First-principles data

According to vdW-DF-cx, F2Rb (I4/mmm) has a volume of 18.6 Å3/atom. At the LDA+U level, GaLa3O (Pm-3m) shows a volume of 23.5 Å3/atom.